Calculated properties

amorphous HfO2 on monolayer WSe2, O atom (bonded to 3 Hf at 1.98 to 2.24 Å; 2.0 Å from the defect's centre; 1.4 Å into the amorphous HfO2 from the interface) at an O vacancy (charge +2; 1.5 Å into the amorphous HfO2 from the interface) in a stack by HSE06 ΔSCF on HSE06+D3(BJ) geometries (remark: atoms' shifts narrowly missed their lab check; one small model of the interface; includes a wider rearrangement of the stack) -> O 1s core-level shift relative to the same atom in the defect-free structure 1.61 eV
gas-phase dissociative electron attachment e⁻ + Se(NEtMe)2 → Se(NEtMe)⁻ + NEtMe by r2SCAN-D4//ωB97X-D3(BJ) (remark: not checked against measurements) -> Eth (thermochemical, 0 K) 0.12 eV
one Ar atom on free-standing graphene with a four-atom hole (one C and its three neighbours) by transition-state theory on RPBE-D3(0) on r2SCAN+rVV10 geometries (remark: not checked against measurements; assumes that the spin changes freely; rough, by a factor of ten or more; no tunnelling) -> log10 of the permeation rate per pore in s⁻¹ from the gas at 1 bar and 25 °C -94.1, log10 of the permeation rate per pore in s⁻¹ from the gas at 1 bar and 400 °C -38.6
H2* → 2 H* on Al/Ir-terminated IrAl(110) at 4.9 I nm⁻² precoverage, 1.02 nm² of surface per periodic cell by RPBE//rev-vdW-DF2 (remark: it may split as it lands) -> barrier height from the adsorbed reactant to the transition state 1.29 eV
MgO in Fm-3m, #225, Os-for-Mg substitution, charge +3, spin 3/2, about Oh symmetry, nucleus: Mg with 6 O at 2.03 to 2.18 Å, 3.06 Å from the atom with the most spin, mean of 12 alike by HSE -> e²qQ/h for ²⁵Mg -3.25 MHz, η 0.49, net unpaired spin inside the atomic Voronoi polyhedron 0.003 electrons, net s-electron spin within the atom's projector augmented-wave sphere 0.001 electrons
amorphous phase of MgSiO3, one Kr atom, at one cell's bottleneck, in a ring of 3 Mg, 6 Si and 9 O atoms, centred 1.11 Å from the nearest atom of the undisturbed glass, closest contact Kr to O 2.61 Å by r2SCAN+rVV10 (remark: not checked against measurements; a learned potential made the glass; bonds of the glass change; a lower path may be missing) -> permeation activation energy EP (maximum along the most favorable pathway through the glass, measured from the free gas) 4.29 eV, activation energy for diffusion, from the most stable site to the top of the easiest path through the glass 3.18 eV, zero-point energy (ZPE) correction to the energy barrier for permeation 0.02 eV
oxidation of the Si–Si bond in the silicon cluster model Si(SiH3)(OH)2-SiH3 by HO2⁻ in aqueous solution, multistep oxidation pathway, [etchant] = 1 M, without additional explicit water by PBE0-D3(BJ)/SMD//B3LYP-D4 (remark: this method missed its lab check; with so few waters the separated reactants lie too high, so the etchant seems too reactive) -> G(reactant complex) − G(separated reactants) at 25 °C -34.4 kJ/mol, ΔG‡(TS1) vs. separated reactants (Si–O formation + H transfer, 25 °C) -0.2 kJ/mol, free energy of the adduct intermediate relative to the isolated reactants at 25 °C -31.6 kJ/mol, relative Gibbs energy of TS2 at 25 °C (forming Si–O, breaking Si–Si and O–O, separated reactants = 0) -28.5 kJ/mol, ΔGPC relative to isolated reactants (T = 25 °C) -556.4 kJ/mol
the reaction Rh(acac)(cod)* + O* → Rh(CH3C(O)CHC(CH2)O)(cod)* + OH* on Rh(211) precovered with 7.9 O per nm², 1.78 nm² cell, acac: acetylacetonate, cod: 1,5-cyclooctadiene by RPBE//rev-vdW-DF2 (remark: the surface itself rearranges; the layer rearranges into a higher form than its reference, and a lower one may exist; the barrier may be too high, as the path starts above the reactants' lowest state) -> activation barrier with respect to the separately adsorbed reactants 2.46 eV
gaseous SnMe3(NSi2H6), name: (disilylamido)trimethyltin by G0W0@ωB97X-D3(BJ)//ωB97X-D3(BJ) (remark: not checked against measurements) -> binding energy of the occupied level numbered 2 from the HOMO, degenerate sets counted once 10.5 eV, binding energy of the occupied level numbered 3 from the HOMO, degenerate sets counted once 10.7 eV, binding energy of the occupied level numbered 4 from the HOMO, degenerate sets counted once 11.1 eV, binding energy of the occupied level numbered 5 from the HOMO, degenerate sets counted once 11.9 eV, binding energy of the occupied level numbered 6 from the HOMO, degenerate sets counted once 12.2 eV, binding energy of the occupied level numbered 7 from the HOMO, degenerate sets counted once 12.9 eV
amorphous SiO2 with a surface OH density of 4.1 nm⁻², band of the Si-O stretch of OH bonded to Si (one mode per cell) at the reacting site after the step O-H* + (O)2Hf(NEtMe)2* → (O)3Hf(NEtMe)* + HNEtMe (earlier: Hf(NEtMe)4 binds at O-H and loses NEtMe as HNEtMe, then the grafted group loses NEtMe as HNEtMe to another O-H), cell covering 1.5 square nanometres by GGA-PBEsol (remark: not checked against measurements; one small patch, and a learned potential made the glass; the product may have lower forms) -> out-of-plane IR intensity per cell 12 km/mol
otherwise H-saturated Si(111) surface, band of the Si-H stretch of SiH bonded to three Si (one mode per cell) at the reacting site after the step BH3(g) → BH2* + H* (at two neighbouring top atoms (bare Si and bare Si)), cell covering 1.2 square nanometres by r2SCAN+rVV10 (remark: the product may have lower forms) -> d_avg of the bonds involved in the stretching mode 1.494 Å, Cartesian IFC between the bonded atoms in the bond direction 15.9 eV/Å²
a-InZnO (In:Zn = 2:1), Zn atom (bonded to 4 O; 3.92 Å from the defect) at an O vacancy (charge 0; the missing O was bonded to 3 In and 1 Zn; nearest metals In at 1.7 Å, In at 2.2 Å, Zn at 2.3 Å, In at 2.7 Å and Zn at 3.4 Å) by r²SCAN (remark: not checked against measurements; a learned potential made the glass; it may ionize in a larger cell; with the core hole its sign may differ) -> initial-state chemical shift of the Zn 1s binding energy from its mean in the defect-free film 0.01 eV, initial-state Zn 1s core-level shift (CLS) from the same atom's binding energy in the pristine structure -0.11 eV
additional potassium atom in the amorphous CaMgSi2O6 matrix, 0 charge state, average over supercells by r²SCAN (remark: not checked against measurements; a learned potential made the glass; charge or spin leaves the guest in some cells; a lower path may be missing) -> energy barrier to migrate 10 Å from the most stable site 2.11 eV
a-HfO2 on a-In2O3, In atom (bonded to 6 O at 2.12 to 2.23 Å; 3.8 Å from the defect's centre; 2.1 Å into the amorphous In2O3 from the interface) at an In vacancy with added 3 H (charge 0; 3.4 Å into the amorphous In2O3 from the interface) in a stack by HSE06 ΔSCF (remark: atoms' shifts narrowly missed their lab check; one small model of the interface; includes a wider rearrangement of the stack) -> In 3d core-electron binding energy shift (ΔCEBE), zeroed at the interior average of the amorphous In2O3 film without the defect -0.27 eV
single Rb impurity in porous organosilicate glass (SiCOH) with methyl groups numbering two-thirds of the Si atoms, +1 charge state, average over supercells by r2SCAN+rVV10 on r2SCAN geometries (remark: not checked against measurements; the glass is a bond-switching model) -> energy barrier to migrate 10 Å from the most stable site 0.63 eV
wurtzite GaN in P63mc, N on Ga's site, charge -2, spin 1, about C1 symmetry, nucleus: Ga with 4 N at 1.84 to 2.01 Å, 2.79 Å from the atom with the most spin by HSE (remark: the state is in doubt; the ground state is unsure; the isotropic part lacks core polarization) -> ⁶⁹Ga isotropic hyperfine coupling -11.4 MHz, Ga-69 dipolar hyperfine constant A_dip (A∥ = A_iso + 2A_dip) 0.69 MHz